Simulation summary

1. BaHOBr (space group Pnma), (010) surface, 4.3 Å film: HLE17 E_vac − E_VBM 7.82 eV
2. WMo2S5Te, neutral Vac_S (site 5 of 5) in a sheet, 27 atoms/cell: TASK (remark: doubtful) E_vac − E_VBM 5.04 eV
3. ordered Ge0.75Si0.25 (space group P2_1/m), (100) facet, H-passivated thin film, t = 13.7 Å: DFT (LDA) E_vac − E_VBM 4.43 eV
4. SrCaZnP2 (space group Cmc2_1), (100) facet, film thickness 8.2 Å: rev-vdW-DF2 E_vac − E_VBM 3.91 eV
5. KCuH2 (space group C2/m), (110) surface, 12.5 Å film: DFT-HSE06 E_vac − E_VBM 3.80 eV
6. SrCaCu2P2 (space group P-3m1), (11-20) facet, film thickness 6.0 Å: DFT-PBEsol E_vac − E_VBM 3.91 eV
7. hexagonal Gd2O3, (0001) facet, film thickness 5.8 Å: DFT-r2SCAN E_vac − E_VBM 6.15 eV
8. HfTi2SiO8 (space group Cmm2), (100) surface, 9.6 Å film: r2SCAN+D3(BJ) E_vac − E_VBM 7.62 eV